formula & symmetry & system & method & remark & result \\
\hline
SiO2-on-Si(001) system compressed by 1.5% along both in-plane axes & - & Si atom (bonded to 3 Si at 2.31 to 2.37 Å; 0.0 Å from the defect's centre; 0.7 Å into the Si from the interface) at a Si dangling bond (backed by three Si, a centre of the Pb family) (charge -1; 0.7 Å into the Si from the interface) in a stack & PBEsol ΔSCF on HSE06 geometries & atoms' shifts narrowly missed their lab check; one small model of the interface; the frozen core made Si's shifts 12% too large in test molecules & Si 2p core-level shift relative to the mean binding energy inside defect-free Si -1.28 eV; initial-state part of ΔE_B(Si 2p) w.r.t. the mean E_B of interior sites in the Si with the defect absent -1.34 eV; ΔBE(Si 2p), final-state term, w.r.t. mean line inside defect-free Si 0.06 eV \\
diamond cubic elemental silicon & Fd-3m & Sb_Si–v_Si pair, charge -1, atom: Si with 3 Si at 2.34 to 2.39 Å and 1 Sb at 2.83 Å, 2.3 Å from the defect & r2SCAN ΔSCF & such values missed their lab check; the ground state's spin is unsure; one k-point can split like atoms by about 0.3 eV; the frozen core may make Si's shifts 10 to 20% too large & E_B(Si 2p) − E_B(Si 2p, perfect crystal) -0.73 eV; Si 2p BE shift due to initial-state effects, relative to the perfect lattice -0.41 eV; core-hole screening component of the silicon 2p XPS chemical shift vs. the defect-free crystal -0.32 eV \\
SiO2 on the polar faces of 4H-SiC (model 3) & - & Si atom (bonded to 3 O at 1.66 to 1.76 Å and 2 C at 2.02 to 2.12 Å; bonded to the added C; 1.2 Å into the amorphous SiO2 from the interface at the C face (000-1) of 4H-SiC) at interstitial C (charge 0; 0.4 Å into the amorphous SiO2 from the interface at the C face (000-1) of 4H-SiC) in a stack & r2SCAN ΔSCF on HSE06 geometries & atoms' shifts narrowly missed their lab check; one small model of the interface; a lower structure may be missing; the frozen core made Si's shifts 12% too large in test molecules; not converged with the cell's size & ΔBE (Si 2p, same atom, with defect minus without) -0.21 eV \\